Simulation summary

Cu4TlIn3Te8 [C2, No. 5] by SevenNet-l3i5 (machine-learned potential) -> E_f -0.25 eV per atom
Au4In3Sb [Pmm2, No. 25] by BLYP -> E_f -0.20 eV per atom
VCr2 [I4/mmm, No. 139] by HSE06 (remark: doubtful: it includes the strain energy of another functional's geometry) -> E_f 0.58 eV per atom
Ag4Al3 [Cm] by HSE06 (remark: doubtful: it includes the strain energy of another functional's geometry) -> E_f -0.04 eV per atom
Cu2ZnGeTe2Se2 [Fmm2, No. 42] by vdW-DF3-opt2 (remark: doubtful: it includes the strain energy of another functional's geometry) -> E_f -0.20 eV per atom
G-phase Ti6Ni7Al16 by LDA (remark: doubtful: it includes the strain energy of another functional's geometry) -> E_f -0.59 eV per atom
Au2GaSn2 [Cmc21, No. 36] by MACE-MPA-0 (machine-learned potential) -> E_f -0.14 eV per atom
Cd4ZnS5 [Imm2, No. 44] by SG4 (remark: doubtful: it includes the strain energy of another functional's geometry) -> E_f -0.58 eV per atom
Be2SeTe [I-42d] by r2SCAN -> E_f -0.68 eV per atom
YIr2O6 [P-31m] by HSE06 (remark: not the ground state; doubtful: it includes the strain energy of another functional's geometry) -> E_f -1.48 eV per atom
Ti2CoNiSi2 [Pmc21, No. 26] by HSE06 (remark: doubtful: it includes the strain energy of another functional's geometry) -> E_f -0.76 eV per atom
LiBeAs [P63mc, No. 186] by HSE06 -> E_f -0.56 eV per atom
V2Nb3Ta2C7 [R3m, No. 160] by r2SCAN -> E_f -0.65 eV per atom
LaFe2PN [Cmcm, No. 63] by HSE06 (remark: doubtful: it includes the strain energy of another functional's geometry) -> E_f -0.22 eV per atom
Pt2InS3 [P-3m1, No. 164] by r2SCAN -> E_f -0.54 eV per atom
Ca3Mg6Sb2PAs3 [P31m] by r2SCAN -> E_f -1.03 eV per atom
Ag5Cu2Al7 [P-6m2, No. 187] by PET-OMAD-S (machine-learned potential) -> E_f -0.09 eV per atom
LuAlTa2O8 [P2, No. 3] by MACE-MPA-0 (machine-learned potential) -> E_f -3.25 eV per atom
NbTeSeI2 [C2/m, No. 12] by rev-vdW-DF2 -> E_f -0.67 eV per atom
La2Ni2Sn [P4/mbm, No. 127] by optB86b-vdW (remark: doubtful: it includes the strain energy of another functional's geometry) -> E_f -0.58 eV per atom
Ca3Zn2Cd2 [Immm, No. 71] by r2SCAN+D4 (remark: doubtful: it includes the strain energy of another functional's geometry) -> E_f -0.27 eV per atom
Ti4Al3 [P63/m] by r2SCAN -> E_f -0.37 eV per atom
9R-BaGeO3 by HSE06 -> E_f -2.30 eV per atom
LaScGa2 [Fm-3m, No. 225] by PET-OMat-S (machine-learned potential) -> E_f -0.54 eV per atom